Simulation summary

## iron nickel boride (FeNiB2) (Imma, No. 74)
GGA-PBEsol results
formation energy per atom: -0.39 eV per atom

## Ta4MoSi3C8 (P3m1)
WC results
remark: doubtful: it includes the strain energy of another functional's geometry
formation energy per atom: 0.13 eV per atom

## ordered Ti0.75Zr0.25O2 (P-42m, No. 111)
GGA-PBEsol results
remark: doubtful
formation energy per atom: -3.17 eV per atom

## PbCu3Te2Se2 (Fmm2)
r²SCAN results
formation energy per atom: -0.20 eV per atom

## Ag2CoSnS4 (I-42m)
HSE results
remark: doubtful: it includes the strain energy of another functional's geometry
formation energy per atom: -0.46 eV per atom

## strontium iron oxide (SrFe2O4) (Imma, No. 74)
r²SCAN results
formation energy per atom: -1.87 eV per atom

## Al2Ga2Sb3As (P3m1, No. 156)
GGA-PBEsol results
formation energy per atom: -0.15 eV per atom

## Pt-Co-Cu compound Pt4CoCu5 (C2/m, No. 12)
GGA-PBEsol results
formation energy per atom: -0.08 eV per atom

## TlAsP2S6 (P2_1, No. 4)
r²SCAN results
formation energy per atom: -0.34 eV per atom

## Hf2N2O (I4/mmm, No. 139)
SevenNet-l3i5+D3(BJ) (machine-learned potential) results
formation energy per atom: -2.27 eV per atom

## Ti-Ir-Pd compound Ti6IrPd (Pm-3, No. 200)
r²SCAN results
formation energy per atom: -0.48 eV per atom

## Ti-Co-Cu-Al compound TiCoCuAl (F-43m, No. 216)
r²SCAN results
formation energy per atom: -0.39 eV per atom

## RuBi4Cl2 (I4/m)
PET-MAD-S 1.6 (machine-learned potential) results
remark: doubtful: it includes the strain energy of another functional's geometry
formation energy per atom: -0.46 eV per atom

## calcium mercury selenide (Ca4HgSe5) (R-3m, No. 166)
GGA-PBEsol results
formation energy per atom: -1.62 eV per atom

## ZrO2 (P42/nmc)
GGA-PBEsol results
formation energy per atom: -3.54 eV per atom
lab value: ZrO2 (monoclinic, P21/c): formation enthalpy = -262.3 kcal/mol (298 K)

## Au-Zn-Cu compound Au9Zn2Cu (Cmmm, No. 65)
GGA-PBEsol results
formation energy per atom: -0.10 eV per atom